Simulation summary

According to LAK, Au1 Ba2 N1 in R3m (remark: doubtful: it includes the strain energy of another functional's geometry) has a formation enthalpy of -0.77 eV per atom.
According to LDA, Co1 Mn1 Ni1 Tl1 in F-43m has a near-Fermi-level density of states (DOS, window half-width ≈ 0.2 eV) of 0.678 states/eV per atom, a mean carrier speed at the Fermi energy of 3.604 10⁵ m/s, a spin polarisation near the Fermi level of -26.90 % and a highest spin magnetic moment among all atomic sites of 3.191 μ_B.
According to r2SCAN+D3(BJ), Au1 P1 Se4 in P-1 has a hole effective mass (harmonic mean over directions) of 1.478 m₀.
At the HSE12 level, Al5 In1 Mg2 in C222 shows an average volume per atom of 18.7 Å^3/atom.
According to PET-MAD-S 1.6 (machine-learned potential), Al1 Fe6 Ga1 Si4 in I4/mmm (+3% uniaxial strain along [001], other dimensions held) has a lowest zone-centre optic mode frequency (negative when imaginary) of 154.6 cm^-1.
At the HSE level, Ta3Cu2 in I4/mmm (at 4 GPa) shows a calculated energy gap of 0.00 eV.
At the GGA-PBEsol level, Hf8Ga2SiGe in P422 shows a formation enthalpy of -0.60 eV per atom.
At the r²SCAN level, CaTiF6 in Fm-3m (+2% uniaxial strain along [110], other dimensions held) (remark: without LO-TO splitting) shows a highest Γ-point phonon frequency of 641 cm^-1.
At the LDA level, C5 Ge1 Si4 in I-4 shows a calculated minimum direct band gap of 2.057 eV.
At the LDA level, Mo1 Ru2 W1 in P4/mmm shows a near-Fermi-level density of states (DOS, window half-width ≈ 0.2 eV) of 0.995 states/eV per atom and a mean carrier speed at the Fermi energy of 5.362 10⁵ m/s.
According to GGA-PBEsol, Al1 F4 Ga3 O4 in P-6m2 has a bulk modulus of 161 GPa.
According to LDA, H1 Li1 Pt1 in P4/mmm has a near-Fermi-level density of states (DOS, window half-width ≈ 0.2 eV) of 0.144 states/eV per atom.